compound & symmetry & system & functional & remark & result & experimental value \\
\hline
Al3 Ga1 In1 N5 & No. 160 & - & DFT-PBEsol & - & frequency of the lowest Γ-point optical mode (negative values denote imaginary frequencies) 72.49 cm⁻¹ & - \\
Al1 As4 Ga2 In1 & No. 25 & - & DFT-PBEsol & - & frequency of the lowest Γ-point optical mode (negative values denote imaginary frequencies) 51.89 cm⁻¹ & - \\
L12 TiZn$_3$ & - & - & PET-OMAD-S (machine-learned potential) & - & isotropic aggregate V$_P$ 4.722 km/s; aggregate shear-wave velocity V$_S$ 2.632 km/s; Debye temperature Θ$_D$ from the average sound velocity 359.4 K & - \\
Ag1 Cd2 Cu1 Ga2 Se6 & No. 1 & - & PET-MAD-S 1.6 (machine-learned potential) & - & incompressibility 54 GPa & - \\
MgTa2O6 & C2/m & - & HISS+SOC & doubtful & hole effective mass (harmonic mean over directions) 2.151 m₀ & - \\
NbRhSi & F-43m & - & SevenNet-l3i5+D3(BJ) (machine-learned potential) & - & ΔH$_f$ -0.66 eV per atom & - \\
Ca1 O2 & No. 15 & ε = +3% along [010], all other strain components zero & r²SCAN+D4 & - & frequency of the lowest Γ-point optical mode (negative values denote imaginary frequencies) 166.7 cm⁻¹; mean electronic dielectric constant ε$_∞$ 3.182; long-wavelength index of refraction (isotropic average) 1.784 & unstrained Ca1 O2 (tetragonal, I4/mmm): refractive index = 1.895 (at 589 nm) \\
LiBrF2 & R-3m & - & DFT-PBEsol & doubtful & hole effective mass (harmonic mean over directions) 0.910 m₀ & - \\
SrAuIn2Ge & I4mm & - & DFT (LDA) & - & average volume per atom 23.3 Å³/atom & - \\
C1 Hf1 In1 Nb1 & No. 164 & - & HISS & - & average volume per atom 16.5 Å³/atom & - \\
Ir2PtCuAl4 & C222 & - & DFT-r2SCAN & - & dimensionless electron–phonon coupling λ$_{el}$-ph 0.236; electronic mean free path ℓ at 300 K 12.07 nm & - \\
Cs2 F5 Mo1 O1 & No. 107 & biaxial ε$_∥$ = -3.6%, (001) plane & DFT (LDA) & - & maximum site-projected spin moment 0.812 μB; strain energy 5.478 meV per atom; average of the two in-plane principal stresses (tension taken as positive) -1.373 GPa & - \\